Computed values

Cd(C4H4N2)(SCN)2 (space group P21/m), (001) surface / band alignment in G0W0 (on r2SCAN's bands) / ionisation energy by G0W0: 7.12 eV / electron affinity by G0W0 at the most stable face: 2.10 eV
NaSrP (space group P-62m, No. 189), (11-21) face / r2SCAN (remark: may be polar) / surface energy: 0.73 J/m²